Computed values

Compound & Space group & Theory & Result \\
\hline
SnSO4 & P2_1/c, #14 & r²SCAN shifted to the HSE06 gap & refractive index along the b axis at 589 nm 1.80; refractive index at 589 nm at 28° to the c axis 1.83; principal refractive index at 589 nm (31° from a) 1.86 \\
C6H16Cl2GeP2 & C2/c, #15 & r²SCAN+rVV10 shifted to the HSE06 gap & refractive index along the b axis at 589 nm 1.84; principal refractive index at 589 nm (33° from a) 1.86; refractive index at 589 nm at 54° to the c axis 1.93 \\
Li2InGaSe4 & I-4, #82 & r²SCAN+rVV10 shifted to the HSE06 gap & no(589 nm) 2.47; nc(589 nm) 2.50 \\
Zn2Cr2O7 & Cm, #8 & r²SCAN+U shifted to the HSE06 gap & refractive index along the b axis at 589 nm 2.44; refractive index at 589 nm at 27° to the c axis 2.48; principal refractive index at 589 nm (10° from a) 2.65 \\
C6H8N2OS & P21/c & r²SCAN+rVV10 shifted to the HSE06 gap & refractive index at 589 nm at 51° to the c axis 1.66; refractive index along the b axis at 589 nm 1.77; principal refractive index at 589 nm (32° from a) 1.92 \\
CaFeP2O7 & P-1 & r²SCAN+U shifted to the HSE06 gap & refractive index at 589 nm at 34° to the c axis 1.67; principal refractive index at 589 nm (53° from a) 1.69; refractive index at 589 nm for light polarized at 28° to b 1.71 \\
KLi2BiCl6 & R-3, #148 & r²SCAN shifted to the HSE06 gap with spin–orbit coupling & no(589 nm) 1.90; nc(589 nm) 1.83 \\
Pb2RhF7 & P21/c & r²SCAN shifted to the HSE06 gap & refractive index along the b axis at 589 nm 1.82; refractive index at 589 nm at 28° to the c axis 1.83; principal refractive index at 589 nm (29° from a) 1.84 \\
Ti3W2O12 & Pbcn & r²SCAN shifted to the HSE06 gap & refractive index at 589 nm for light polarized along a 2.13; refractive index along the b axis at 589 nm 2.15; nc(589 nm) 2.15 \\
Rb2K5O2I3 & I4/mmm, #139 & r²SCAN+rVV10 shifted to the HSE06 gap & no(589 nm) 1.76; nc(589 nm) 1.80 \\
ZnVP2O7 & P21/c & r²SCAN+U shifted to the HSE06 gap & refractive index at 589 nm at 39° to the c axis 1.71; principal refractive index at 589 nm (16° from a) 1.73; refractive index along the b axis at 589 nm 1.74 \\
NdHo3S6 & P2_1/m, #11 & r²SCAN shifted to the HSE06 gap & principal refractive index at 589 nm (6° from a) 2.65; refractive index along the b axis at 589 nm 2.68; 589 nm index of refraction with vibration direction nearly normal to (001) 2.68 \\
CsTl2Sc3F12 & R-3m & r²SCAN shifted to the HSE06 gap & no(589 nm) 1.57; nc(589 nm) 1.60 \\
hexagonal RbNiF3 & P63/mmc & r²SCAN+U shifted to the HSE06 gap & no(589 nm) 1.54; nc(589 nm) 1.55 \\
TlAgIrF6 & C2, #5 & r²SCAN shifted to the HSE06 gap & 589 nm index of refraction with vibration direction nearly normal to (001) 1.64; principal refractive index at 589 nm (9° from a) 2.15; refractive index along the b axis at 589 nm 2.34 \\
BaHfF6 & Cmme, #67 & r²SCAN shifted to the HSE06 gap & refractive index at 589 nm for light polarized along a 1.54; refractive index along the b axis at 589 nm 1.56; nc(589 nm) 1.55 \\